Calculated properties

At the r2SCAN+rVV10 level, the etch step (*Ge)(*Si)SiCl2 → the surface without it + SiCl2(g) (SiCl2 leaving; once the site has reacted with 1 HCl) on 2×1-reconstructed Si0.5Ge0.5(100) surface, one Cl per dimer atom (cell area 1.22 nm²) (remark: this method missed its lab check on desorption; includes the strain of a crowded layer; one random arrangement of the alloy) shows a ΔE_rxn including desorption of the products of 2.89 eV.

According to vdW-DF2, aniline adsorbed on bare Cu(111) (coverage 1.14 per nm², intact) has a shortest adsorbate–surface N–Cu distance of 2.40 Å.

At the HSE06 + transition-state theory with a kT/h prefactor level, near-interface V_O, SiO2 on the polar faces of GaN (1.2 Å into the amorphous SiO2 from interface 1, the Ga face, (0001), of GaN against SiO2, total charge +1, reaction: H in the O vacancy → the vacancy + H on a nearby anion) (remark: one path at one site in one model; not checked against measurements) shows a log10(kf/s⁻¹) with zero-point energy correction at 125 °C of -17.2 and a log10(kf/s⁻¹) with zero-point energy correction at 400 °C of -4.7.

According to LAK on r2SCAN geometries, an O atom (neighbours Ga at 1.92 Å (which has 4 O), Ga at 1.93 Å (6 O), In at 2.23 Å (4 O), In at 2.62 Å (7 O); 2.34 Å from the defect) at an O vacancy (charge 0; the missing O was bonded to 2 In and 1 Ga; nearest metals In at 1.5 Å, In at 1.8 Å, Ga at 1.9 Å, Ga at 3.5 Å and In at 3.6 Å) in amorphous In-Ga oxide (In:Ga = 2:1) (remark: such values missed their lab check; a learned potential made the glass) has a ¹⁷O quadrupolar coupling constant C_Q of 3.61 MHz and a quadrupolar asymmetry of 0.45.